Calculated properties

At the PBEsol on r2SCAN+rVV10 geometries level, a w-AlN(0001) parallel-plate capacitor (NbN(110) plates, shorted, V = 0) (8 cation layers, mismatch taken up by straining the rock-salt NbN, abrupt interfaces, no domain walls) (remark: not checked against measurements) shows an out-of-plane internal field E_int in the film (positive if parallel to the polarization) of -3.7 MV/cm.
At the LDA on r2SCAN+rVV10 geometries level, a wurtzite Al0.67Sc0.33N(0001) thin-film capacitor with its top and bottom Al(111) electrodes shorted together (8 cation planes thick, ordered alloy with zigzag chains of the rarer cation, fcc Al strained to fit the film, abrupt single-domain model, with 1/3 N added for each outermost cation at its top interface, polarized away from the top interface) (remark: not checked against measurements; an electrode reconstructed) shows an out-of-plane internal field E_int in the film (positive if parallel to the polarization) of 1.4 MV/cm.
At the RPBE on r2SCAN+rVV10 geometries level, a zero-bias junction of w-Al0.75Sc0.25N(0001) with C-terminated TaC(111) on both sides (8 cation layers thick, ordered alloy with minority cations in zigzag chains, rock-salt TaC strained to match the film, abrupt interfaces, single domain) (remark: not checked against measurements) shows an out-of-plane internal field E_int in the film (positive if parallel to the polarization) of 4.0 MV/cm.
At the PBEsol on r2SCAN+rVV10 geometries level, a shorted capacitor of polar (Pca21) HfO2 (111) between Mo-ended MoN(0001) electrodes (6 cation planes thick, NiAs-type MoN strained to fit the film, abrupt single-domain model, polarization counted from cubic fluorite) (remark: not checked against measurements; the electrode is strained by up to 5.9%) shows an out-of-plane internal field E_int in the film (positive if parallel to the polarization) of -0.7 MV/cm.
According to TASK on r2SCAN+rVV10 geometries, a shorted capacitor of polar (Pca21) ZrO2 (001) between Re(0001) electrodes (8 cation planes thick, hcp Re strained to fit the film, abrupt single-domain model, polarization counted from cubic fluorite) (remark: not checked against measurements; the electrode is strained by up to 6.0%) has an out-of-plane internal field E_int in the film (positive if parallel to the polarization) of 3.9 MV/cm.
According to LDA on r2SCAN+rVV10 geometries, a shorted metal-ferroelectric-metal structure of Pca2_1 Hf0.5Zr0.5O2(001) with Mo(110) as top and bottom electrodes (8 cation planes thick, ordered alloy, bcc Mo strained to fit the film, abrupt single-domain model, polarization counted from cubic fluorite, with 1/2 O removed for each outermost cation at its top interface, polarized toward the top interface) (remark: not checked against measurements) has an out-of-plane internal field E_int in the film (positive if parallel to the polarization) of -3.1 MV/cm.
At the self-consistent HSE06 on r2SCAN+rVV10 geometries level, an MFM capacitor at 0 V (ferroelectric: Pca21 ZrO2 (001), both electrodes: Si-terminated CoSi2 (001)) (thickness = 8 cation planes, misfit strain applied to the fluorite-type CoSi2 electrodes, abrupt interfaces and a single domain assumed, polarization w.r.t. nonpolar cubic fluorite) (remark: not checked against measurements; a hybrid is unreliable in the metal) shows an out-of-plane internal field E_int in the film (positive if parallel to the polarization) of 0.0 MV/cm.
At the r2SCAN+rVV10 level, a wurtzite GaN(0001) thin-film capacitor with its top and bottom Cr(110) electrodes shorted together (8 cation planes thick, bcc Cr strained to fit the film, single domain) (remark: not checked against measurements; an interface reacted; sensitive to spin; carriers spilled into the film in r2SCAN+rVV10, so barriers and fields reflect a pinned band edge, not the interface) shows an out-of-plane internal field E_int in the film (positive if parallel to the polarization) of 8.4 MV/cm.
At the RPBE on r2SCAN+rVV10 geometries level, a short-circuited TiB2(0001)/Al0.75Sc0.25N(0001)/TiB2(0001) capacitor with a wurtzite film and Ti-terminated electrodes (t = 8 cation layers, ordered zigzag chains of minority cations, TiB2 (AlB2 type) strained to film, monodomain, abrupt interfaces) (remark: not checked against measurements; the electrode is strained by up to 6.8%) shows an out-of-plane internal field E_int in the film (positive if parallel to the polarization) of 2.3 MV/cm.
At the r2SCAN+rVV10 level, a zero-bias junction of w-Al0.67Sc0.33N(0001) with Ta-terminated TaN(111) on both sides (8 cation layers thick, ordered alloy with minority cations in zigzag chains, rock-salt TaN strained to match the film, abrupt interfaces, single domain) (remark: not checked against measurements; the electrode is strained by up to 5.4%; a band edge is near the Fermi level in r2SCAN+rVV10, so carriers may spill into the film) shows an out-of-plane internal field E_int in the film (positive if parallel to the polarization) of -4.2 MV/cm.
At the LDA on r2SCAN+rVV10 geometries level, a short-circuited SrRuO3/BaTiO3/SrRuO3 (001) capacitor with a tetragonal P4mm film and SrO-terminated electrodes (abrupt interfaces, cubic perovskite SrRuO3 strained to match a single-domain, TiO2-terminated film of 17 cation planes, biaxial film strain -2%) (remark: not checked against measurements; sensitive to spin; a band edge is near the Fermi level in r2SCAN+rVV10, so carriers may spill into the film) shows an out-of-plane internal field E_int in the film (positive if parallel to the polarization) of -3.3 MV/cm.
According to PBEsol on r2SCAN+rVV10 geometries, a shorted capacitor of polar (Pca21) Hf0.5Zr0.5O2 (111) between Ru(0001) electrodes (6 cation planes thick, ordered alloy, hcp Ru strained to fit the film, abrupt single-domain model, polarization counted from cubic fluorite, with La in place of all the outermost cations and 1/2 O removed for each outermost cation at its top interface, polarized away from the top interface) (remark: not checked against measurements) has an out-of-plane internal field E_int in the film (positive if parallel to the polarization) of -3.3 MV/cm.
At the PBEsol on r2SCAN+rVV10 geometries level, a T-phase (P4mm) PbTiO3 (001) layer between two grounded Pt (001) contacts (9 cation planes thick, ending in PbO, fcc Pt strained to fit the film, abrupt single-domain model) (remark: not checked against measurements; the film is so thin that its interfaces distort its middle) shows an out-of-plane internal field E_int in the film (positive if parallel to the polarization) of -1.5 MV/cm.
According to r2SCAN+rVV10, a (001)-oriented ferroelectric BaTiO3 film (P4mm) sandwiched between short-circuited ruthenium-terminated RuAl(001) electrodes (ferroelectric thickness 17 cation layers, BaO terminal planes, CsCl-structure RuAl contacts strained to match the film, ideally abrupt interfaces, one domain) (remark: not checked against measurements; the electrode is strained by up to 5.9%; carriers spilled into the film in r2SCAN+rVV10, so barriers and fields reflect a pinned band edge, not the interface) has an out-of-plane internal field E_int in the film (positive if parallel to the polarization) of -0.7 MV/cm.
At the LDA on r2SCAN+rVV10 geometries level, a T-phase (P4mm) BaTiO3 (001) layer between two grounded Ir (001) contacts (16 cation planes thick, ending in TiO2 below and BaO above, fcc Ir strained to fit the film, abrupt single-domain model, polarized toward the top interface) (remark: not checked against measurements; a band edge may be pinned at the Fermi level) shows an out-of-plane internal field E_int in the film (positive if parallel to the polarization) of 1.3 MV/cm.
At the RPBE on r2SCAN+rVV10 geometries level, a zero-bias junction of w-Al0.67Sc0.33N(0001) with N-terminated VN(111) on both sides (8 cation layers thick, ordered alloy with minority cations in zigzag chains, rock-salt VN strained to match the film, abrupt interfaces, single domain) (remark: not checked against measurements; an electrode reconstructed; sensitive to spin) shows an out-of-plane internal field E_int in the film (positive if parallel to the polarization) of -0.3 MV/cm.